Calculated properties

formula  space group  case  method  remark  hole effective mass (harmonic mean over directions) [m₀]
boron nitride  No. 194  under biaxial strain of +3.6% in the (0001) plane, other dimensions fixed  rVV10  doubtful  1.239
GeC₃O₈  No. 5  (001) in-plane biaxial strain of +4.5%  optB88-vdW  -  2.042